InLiO (P4/mmm), +1.6% biaxial strain parallel to (110) | PBE+D3(BJ) | density of states within about 0.2 eV of the Fermi energy: 0.142 states/eV per atom
HfZrSnTe6 (P3m1) | LDA | density of states within about 0.2 eV of the Fermi energy: 0.370 states/eV per atom